Simulation summary

rev-vdW-DF2 gives cleavage of adsorbed NO into coadsorbed N and O on an Mo(110) surface with a preexisting O coverage of 10.7 nm⁻² (1.12 nm² cell) (remark: not checked against measurements; the layer rearranges into a higher form than its reference, and a lower one may exist; the layer has a lower arrangement that the search missed) an energy change of the surface reaction, each species adsorbed on its own of -3.18 eV.
r2SCAN+rVV10//rev-vdW-DF2 predicts that the reaction Ru(Me-amd)* + O* → Ru(CH3NC(CH2)NCH3)* + OH* on Ru(10-11) (Me-amd: N,N'-dimethylacetamidinate) (remark: this method puts whole depositions too far uphill) has an energy change of the surface reaction, each species adsorbed on its own of 0.21 eV.